Computed values

Formula, Symmetry, System, Method, Result
Pb5Zr2Ti3O15, Pmm2, Tl on Pb's site, r2SCAN, room-temperature width of the acceptor's emission band 0.60 eV
SiAsSe, P2/m, -, r2SCAN+rVV10, formation energy -0.24 eV per atom
ThAl3, #194, (10-11)-oriented surface, r2SCAN, surface energy 1.32 J/m²
Pt5GeSb, P4/mmm, -, r2SCAN, bulk modulus 204 GPa